First-principles data

## Ca2BiI (Fd-3m), interstitial H
the study of a defect (r2SCAN, against HSE06's band edges) results
mid-gap defect formation energy in the most favourable chemical-potential limit: 0.96 eV
ΔE_form(H_i, q = +1, EF = E_VBM) for a H2 gas reservoir: 0.80 eV

## GaAsO4 (P21/c)
DFT (r2SCAN) results
formation energy per atom: -1.6 eV per atom
expt.: GaAsO4 (P3121): formation enthalpy -240.6 kcal/mol (298 K)

## PoOBr2 (No. 63)
r2SCAN+rVV10 results
atomic volume: 26 A^3/atom

## La2Ni2GaGe3 (No. 38), (113) facet
RPBE results
RPBE ΔE_ads(*H): -0.24 eV